{"formula": "Al2ScN3", "sg": "Cmc2_1, orthorhombic", "xc": "DFT (LDA)", "remark": "doubtful: it includes the strain energy of another functional's geometry", "enthalpy of mixing ΔH_mix from the P63mc end members AlN and ScN [meV per atom]": 88.52}